{"compound": "bare GaAs(111)A(2×2) slab", "system": "reaction GaCl3(g) → GaCl2* + Cl* (dissociative adsorption; GaCl2 goes to the As atom and Cl to the Ga atom) at two bonded surface atoms (bare Ga and bare As), surface supercell of 1.66 nm²", "method": "r²SCAN+rVV10", "remark": "other bonds change too", "difference in zero-point energy between the product and the separated reactants (product minus reactants) [eV]": 0.03}
{"compound": "bare Rh(111) surface", "system": "reaction RuO4 → RuO3* + O* (dissociative adsorption), surface supercell of 0.99 nm²", "method": "RPBE//r²SCAN+rVV10", "remark": "r2SCAN+rVV10 missed its lab check on barriers; a barrierless path may exist; its electronic state is in doubt; r2SCAN+rVV10's magnetism here may be an artefact", "activation barrier from the adsorbed state [eV]": 0.74, "energy of the transition state above the separated reactants [eV]": -0.90, "barrier for the reverse reaction [eV]": 0.89}
{"compound": "aqueous-phase acidic Si–Cl hydrolysis with H3O⁺ in a Si(SiH3)3–Cl cluster representing silicon after halogen etching", "system": "etchant 1 mol dm⁻³, 1 additional explicit solvent water, direct route with no adduct", "method": "LC-ωPBE-D3(BJ)/SMD//B3LYP-D4", "remark": "this method missed its lab check; with so few waters the separated reactants lie too high, so the etchant seems too reactive", "Gibbs free energy of the reactant complex relative to the separated reactants at 25 °C [kJ/mol]": 34.3}
{"compound": "dipalladium silicide", "space_group": "P-62m", "method": "r2SCAN", "lattice constant a [angstrom]": 6.468, "lattice parameter c [angstrom]": 3.505, "expt.": "a = 6.528, c = 3.437 Å (Fe2P type)"}
{"compound": "bare monoclinic ZrO2(-111)", "system": "surface Zr atom (bonded to 6 O, and to N of the adsorbate; 1.3 Å below the adsorbate-free surface's top heavy atom) beside intact adsorbed NMe3, coverage 0.75 per nm²", "method": "r²SCAN on r²SCAN+rVV10 geometries", "Zr Bader charge (ground state) [e]": 2.63, "atoms-in-molecules (AIM) charge on Zr with the core vacancy present and its charge counted [e]": 2.65}
{"compound": "CoSi2", "space_group": "Fm-3m", "system": "added Sb atom, having taken the site of one Si, which it pushed off", "method": "RPBE + defect scattering theory", "remark": "not checked against measurements; less reliable, as a host atom has left its site; probably only metastable against splitting into two defects", "dilute-limit defect resistivity per at.% [μΩ cm per at.%]": 16.0}
{"compound": "aluminium nitride", "system": "Na-on-Al substitution (NaAl), total spin moment of 1 μB in the -1 charge state and 0 μB in the -2 charge state", "method": "HSE06", "remark": "such values missed their lab check", "relaxation energy in charge state -1, from the equilibrium geometry of charge state -2 [eV]": 0.64, "HR factor, q = -1, starting at the q = -2 geometry": 9.5, "effective phonon energy ħΩ in charge state -1, along the -1/-2 configuration coordinate [meV]": 57, "relaxation energy in charge state -2, from the equilibrium geometry of charge state -1 [eV]": 0.81, "HR factor, q = -2, starting at the q = -1 geometry": 11, "effective phonon energy ħΩ in charge state -2, along the -1/-2 configuration coordinate [meV]": 63}
{"compound": "bilayer of PtSSe (S-Pt-Se from the bottom) on PtSSe (Se-Pt-S from the bottom) midway between AcB CbA and AcB AcB stacking", "system": "site letters run upward through the stack, cations lowercase and anions uppercase", "method": "LDA", "remark": "not checked against measurements", "E_rel (reference: AcB CbA stacking) [meV per unit cell]": -9.44, "interlayer spacing d (between the facing atomic planes) [angstrom]": 2.734}
{"compound": "(10-10) surface of fluorinated wurtzite-type ZnO, 11.9 F atoms/nm²", "system": "ligand transfer F* + MoO2Cl2 → Cl* + MoO2FCl, which hands Cl to a top Zn atom (originally bonded to 4 F and 1 O), cell area 1.34 nm²", "method": "RPBE//r²SCAN+rVV10", "remark": "not checked against measurements; other bonds change too; the surface is metastable, as it has a lower form", "energy of adsorption before the reaction step (negative if bound) [eV]": 0.36, "ΔEr from isolated reactants to desorbed products [eV]": -0.40, "energy of the adsorbed product state with respect to the separated reactants [eV]": 0.83}
{"compound": "V_Si near the Si4O5N2/Si(001) interface", "system": "distance from interface 1 into the Si: 1.0 Å", "method": "r2SCAN", "remark": "one site in one model; one charge is only metastable; a nearby site is lower; a lower state of another sort isn't counted; the same calculation in HSE06 missed its lab check", "0/-1 trap level above the silicon valence band edge [eV]": 1.06, "-1/-2 trap level above the silicon valence band edge [eV]": 1.18}
{"compound": "α-aluminum trifluoride", "system": "Au interstitial (Au_i)", "method": "r2SCAN", "remark": "the guest may have taken a host atom's site", "QTAIM charge of the Au atom with the defect in the -1 charge state [e]": -0.70}
{"compound": "CsCl-type IrAl(110) / one sheet of graphene / CsCl-type IrAl(110) junction", "system": "layers listed bottom up, coincidence at 4:10:4 surface cells, strain ≤ 1.4%, successive twists 6° then 6° between close-packed directions, zigzag direction for the 2D sheet", "method": "PBEsol + SOC + Landauer transport", "remark": "the same calculation in r2SCAN missed its lab check on sharp joins of pure metals; an idealized interface", "specific resistance [fΩ m²]": 268, "mean electron reflection probability [%]": 98.7, "Landauer conductance divided by cross-sectional area [×10¹⁵ S/m²]": 0.003686}